Simulation summary

* displacement of H2O from [Rh(H2O)6]³⁺ by NH3 to form [Rh(NH3)(H2O)5]³⁺ in aqueous solution: r2SCAN-D4/SMD//B3LYP-D4 with no outer waters (remark: the same calculation in ωB97M-V/SMD missed its lab check; the method's mean absolute error on like measurements is 10.1 log units) lg K for complex formation at 25 °C 14.7
* substitution of NH2OH for H2O in aqueous [Cu(NH2OH)2(H2O)4]²⁺ to form [Cu(NH2OH)3(H2O)3]²⁺, ligand, in any protonation state: hydroxylamine: PBE0-D3(BJ)/SMD//B3LYP-D4 with no outer waters (remark: the same calculation in ωB97M-V/SMD missed its lab check; the method's mean absolute error on like measurements is 10.0 log units) lg K for complex formation at 25 °C 3.7
* complex formation in aqueous solution according to [Ag(C2H8N2)(H2O)2]⁺ + C2H8N2 ⇄ [Ag(C2H8N2)2]⁺ + 2 H2O, ligand, in any protonation state: ethylenediamine: PBE0-D3(BJ)/SMD//B3LYP-D4 with 12 explicit outer waters (remark: the same calculation in ωB97M-V/SMD missed its lab check; the method's mean absolute error on like measurements is 3.3 log units; a structure keeps a stray imaginary mode) lg K for complex formation at 25 °C 5.3